DFT results

Compound; Symmetry; System; Theory; Remark; Result; experiment
rhombohedral BaTiO3; -; at 5 GPa; DFT-PBE; -; "lowest Γ-point phonon frequency excluding acoustic modes (imaginary reported as negative) 174.9 cm⁻¹; mean high-frequency relative permittivity 5.922; mean long-wavelength refractive index 2.434; refractive index difference n_e − n_o -0.097"; "BaTiO3 (P4mm) at ambient pressure: electronic permittivity 5.76 (approximate, square of visible refractive index 2.4), size of the birefringence 0.064 (single crystal, at 600 nm); BaTiO3 (phase not stated) at ambient pressure: refractive index 2.4 (single crystal, at 589 nm, described as isotropic)"
Cu2GaAlO4; P-3m1; -; SevenNet-l3i5 (machine-learned potential); -; lowest Γ-point phonon frequency excluding acoustic modes (imaginary reported as negative) 61.03 cm⁻¹; -
Ba2ZrTiO6; Fm-3m; -; DFT-PBE; -; "lowest Γ-point phonon frequency excluding acoustic modes (imaginary reported as negative) 71.27 cm⁻¹; mean high-frequency relative permittivity 5.655; mean long-wavelength refractive index 2.378; refractive index difference n_e − n_o 0.000"; -
NbZrO4; P-4m2; -; MACE-MPA-0 (machine-learned potential); -; lowest Γ-point phonon frequency excluding acoustic modes (imaginary reported as negative) 39.61 cm⁻¹; -
Pb3HfTi2O9; P4/mmm; -; DFT-PBEsol; -; lowest Γ-point phonon frequency excluding acoustic modes (imaginary reported as negative) -198.4 cm⁻¹; -
SrCdZnAs2; P3m1; -; SevenNet-l3i5 (machine-learned potential); -; lowest Γ-point phonon frequency excluding acoustic modes (imaginary reported as negative) 58.75 cm⁻¹; -
GeTe; -; 2D form; MACE-MPA-0 (machine-learned potential); doubtful: it relaxed to a cell whose proportions differ from the given one's by over 8%; lowest Γ-point phonon frequency excluding acoustic modes (imaginary reported as negative) 53.98 cm⁻¹; -
NaMgBO3; C2/c; -1% uniaxial strain along [100]; DFT-PBE; -; "lowest Γ-point phonon frequency excluding acoustic modes (imaginary reported as negative) 61.14 cm⁻¹; mean high-frequency relative permittivity 2.709; mean long-wavelength refractive index 1.646"; -
Ga2PAs; R3m; on the lattice of In2PAs; GFN1-xTB (tight binding); -; lowest Γ-point phonon frequency excluding acoustic modes (imaginary reported as negative) 65.91 cm⁻¹; -
NaCl-type SrTe; -; -1.6% biaxial strain in the (001) plane; DFT (LDA); -; lowest Γ-point phonon frequency excluding acoustic modes (imaginary reported as negative) 118.9 cm⁻¹; -
Pt3RuSiGe3; Pm; -; PET-OMat-S (machine-learned potential); -; lowest Γ-point phonon frequency excluding acoustic modes (imaginary reported as negative) 51.73 cm⁻¹; -
TiSi; Cmmm; +4.5% biaxial strain in the (001) plane; DFT-PBE; -; lowest Γ-point phonon frequency excluding acoustic modes (imaginary reported as negative) 120.5 cm⁻¹; -
wurtzite GaP; P63mc; -1% uniaxial strain along [11-20]; DFT-PBEsol; -; "lowest Γ-point phonon frequency excluding acoustic modes (imaginary reported as negative) 73.20 cm⁻¹; mean high-frequency relative permittivity 10.34; mean long-wavelength refractive index 3.216"; "unstrained GaP (cubic, F-43m): electronic permittivity 9.11; unstrained GaP (sphalerite, F-43m): refractive index 3.37"
TaTe4; P4/mcc; -; DFT (LDA); -; lowest Γ-point phonon frequency excluding acoustic modes (imaginary reported as negative) 72.52 cm⁻¹; -
InGaAl2O6; Cm; -3% biaxial strain in the (010) plane; DFT-PBEsol; -; lowest Γ-point phonon frequency excluding acoustic modes (imaginary reported as negative) 93.81 cm⁻¹; -
Sc3BSn; Pm-3m; -2% uniaxial strain along [111]; PET-OMat-S (machine-learned potential); -; lowest Γ-point phonon frequency excluding acoustic modes (imaginary reported as negative) 127.0 cm⁻¹; -
NbWCSi; P4/mmm; -; MACE-MPA-0 (machine-learned potential); -; lowest Γ-point phonon frequency excluding acoustic modes (imaginary reported as negative) -249.6 cm⁻¹; -
rhombohedral KNbO3; R3m; -2% uniaxial strain along [0001]; DFT-PBE; -; "lowest Γ-point phonon frequency excluding acoustic modes (imaginary reported as negative) 171.5 cm⁻¹; mean high-frequency relative permittivity 5.261"; unstrained KNbO3 (Amm2): electronic permittivity 4.69
ZrSSe; P-6m2; -; PBE+D3(BJ); -; lowest Γ-point phonon frequency excluding acoustic modes (imaginary reported as negative) 24.31 cm⁻¹; -
CuAl4; Ccce; -; DFT (LDA); -; lowest Γ-point phonon frequency excluding acoustic modes (imaginary reported as negative) 64.95 cm⁻¹; -
tetragonal CsO2; -; at 6 GPa; MACE-MPA-0 (machine-learned potential); -; lowest Γ-point phonon frequency excluding acoustic modes (imaginary reported as negative) 154.6 cm⁻¹; -
Zn2STe; R3m; +0.75% uniaxial strain along [0001]; DFT-PBE; -; lowest Γ-point phonon frequency excluding acoustic modes (imaginary reported as negative) 53.75 cm⁻¹; -
Mg2CdZnO4; P4/mmm; -1.5% biaxial strain in the (100) plane, other dimensions held; MACE-MPA-0 (machine-learned potential); -; lowest Γ-point phonon frequency excluding acoustic modes (imaginary reported as negative) 103.7 cm⁻¹; -
WC-type ZrS; -; -; DFT (LDA); -; lowest Γ-point phonon frequency excluding acoustic modes (imaginary reported as negative) 323.4 cm⁻¹; -
SrCo2; Fd-3m; on the lattice of SrRh2; PET-OMat-S (machine-learned potential); -; lowest Γ-point phonon frequency excluding acoustic modes (imaginary reported as negative) -99.06 cm⁻¹; -
InS; P63/mmc; -; DFT (LDA); -; lowest Γ-point phonon frequency excluding acoustic modes (imaginary reported as negative) 21.49 cm⁻¹; -
2H-SiGe; -; -3% uniaxial strain along [11-20]; GFN1-xTB (tight binding); -; lowest Γ-point phonon frequency excluding acoustic modes (imaginary reported as negative) 60.55 cm⁻¹; -
Zn2SSe; P3m1; -; Stillinger-Weber (force field); -; lowest Γ-point phonon frequency excluding acoustic modes (imaginary reported as negative) 98.04 cm⁻¹; -
MgZn2O3; Imm2; +2.4% uniaxial strain along [001], other dimensions held; DFT-PBEsol; -; "lowest Γ-point phonon frequency excluding acoustic modes (imaginary reported as negative) 119.8 cm⁻¹; mean high-frequency relative permittivity 4.218; mean long-wavelength refractive index 2.054"; -
Al3InP4; P-43m; +0.5% biaxial strain in the (001) plane; DFT-PBEsol; -; lowest Γ-point phonon frequency excluding acoustic modes (imaginary reported as negative) 91.52 cm⁻¹; -
SrSnO3; Pm-3m; on the lattice of SrTiO3; DFT (r2SCAN); -; lowest Γ-point phonon frequency excluding acoustic modes (imaginary reported as negative) 139.2 cm⁻¹; -
NbMn; Cmmm; -; DFT-PBE; -; lowest Γ-point phonon frequency excluding acoustic modes (imaginary reported as negative) 190.8 cm⁻¹; -